Calculated properties

Within TM, Cd2OTe (I-42d) is found to have a density of states within about 0.2 eV of the Fermi level of 0.139 states/eV per atom.

Within DFT (PBEsol), NiGaO3 (#194) is found to have a density of states within about 0.2 eV of the Fermi level of 0.254 states/eV per atom, a spin polarisation near the Fermi level of 99.15 % and a largest spin moment on one atom of 0.767 μB.

Nb5In (#123) (biaxial ε∥ = +2.4%, (001) plane) was studied in HSE06 hybrid DFT, where its density of states within about 0.2 eV of the Fermi level equals 0.629 states/eV per atom, its energy relative to the unstrained cell equals 18.66 meV/atom and its mean in-plane stress, positive in tension equals 6.497 GPa.

zirconium ditelluride (#166) was studied in SG4, where its density of states within about 0.2 eV of the Fermi level equals 0.304 states/eV per atom and its mean Fermi velocity equals 4.689 10⁵ m/s.